Computed values

tetragonal GaZn2AuBa (No. 107)
functional: MACE-MPA-0 (machine-learned potential)
lowest zone-centre optic mode frequency (negative when imaginary): 51.35 cm^-1